{"compound": "B2 RuTi", "space_group": "#221", "system": "-1.5% uniaxial strain parallel to [111]", "method": "LDA", "mean density of states in a window of roughly ±0.2 eV centred on E_F [states/eV per atom]": 0.261, "avg. Fermi velocity v_F [10⁵ m/s]": 7.162, "strain-induced change in total energy [meV per atom]": 2.610, "uniaxial stress (tension positive) [GPa]": -4.191}
{"compound": "In6BiNi2Pd", "space_group": "#6", "method": "SG4", "mean density of states in a window of roughly ±0.2 eV centred on E_F [states/eV per atom]": 0.430}
{"compound": "Al4Pt2Mo2Nb", "space_group": "#21", "system": "4 GPa", "method": "HSE", "cell volume per atom [Å³/atom]": 15.1}
{"compound": "IrCo7", "space_group": "#123", "method": "PBEsol+DMFT", "largest local d moment surviving at long times in the paramagnet [Bohr magnetons]": 1.298, "largest instantaneous d-shell magnetic moment [Bohr magnetons]": 1.766, "quasiparticle mass enhancement": 3.440}
{"compound": "La3In3Se2S4", "space_group": "P1", "system": "on the lattice of Y3In3Se2S4", "method": "GW (G0W0 from r2SCAN)", "computed minimum direct band gap [eV]": 1.649}
{"compound": "CaSb2RuO6", "space_group": "#146", "system": "-1.5% uniaxial strain parallel to [0001]", "method": "OFR2", "computed VBM–CBM gap [eV]": 0.00}
{"compound": "CuTlBrI", "space_group": "#156", "method": "r²SCAN", "electron effective mass m* [m_0]": 0.53}
{"compound": "CoNb3", "space_group": "#123", "system": "lattice fixed to that of Nb3Ru", "method": "AM05+SOC", "mean density of states in a window of roughly ±0.2 eV centred on E_F [states/eV per atom]": 0.892, "maximum local spin moment [Bohr magnetons]": 1.062, "largest single-atom μ_orb (magnitude) [Bohr magnetons]": 0.064}
{"compound": "Cd2MgTe3", "space_group": "#21", "system": "13% unlike-species pairs, C222 ordering", "method": "GGA-PBEsol", "cell volume per atom [Å³/atom]": 30.0}
{"compound": "Kr", "space_group": "#225", "lab value": "Kr (solid, Fm-3m): refractive index 1.346 (at 546.1 nm, solid at the triple point)", "method": "rVV10", "optical absorption threshold at 10 per micron [eV]": 7.477, "reflectance at 589 nm [%]": 4.566, "n at 589 nm": 1.544, "optical constant k at λ = 589 nm": 0.000, "n at 193 nm": 1.754, "optical constant k at λ = 193 nm": 0.000}
{"compound": "rhombohedral AlLaO3", "system": "[0001], [11-20] shear strain component = +3%", "method": "vdW-DF2", "hole conductivity effective mass (directional harmonic mean) [m_0]": 1.484}
{"compound": "Sc6PSb5", "space_group": "#12", "method": "r²SCAN", "cell volume per atom [Å³/atom]": 24.3}
{"compound": "PuCl3", "space_group": "#194", "lab value": "PuCl3 (hexagonal, P63/m): density 5.71 g/cm³ (298 K)", "method": "GGA-PBEsol", "theoretical density [g/cc]": 6.625, "⟨d_NN⟩ [Å]": 2.798, "cell length a [Å]": 4.876, "c-axis lattice parameter [Å]": 8.530, "d_avg (Cl site to first-shell neighbours) [Å]": 3.089}
{"compound": "ordered BCl1.5I1.5", "space_group": "#174", "system": "1 GPa", "method": "DD-r2SCANH", "computed VBM–CBM gap [eV]": 4.79}
{"compound": "ordered Sn0.5Si0.5P", "space_group": "#122", "method": "PET-MAD-S 1.6 (machine-learned potential)", "remark": "without LO-TO splitting", "top zone-centre optical mode [cm^-1]": 484}
{"compound": "C2H4Sb4", "space_group": "#9", "method": "DD-r2SCANH", "computed minimum direct band gap [eV]": 2.321}